Computed values

SrCa₃Pd₂ in C2/m | r²SCAN+rVV10 | nearest neighbours (Pd–Pd) 2.82 Å | nearest neighbours (Ca–Pd) 2.91 Å | nearest neighbours (Sr–Pd) 3.08 Å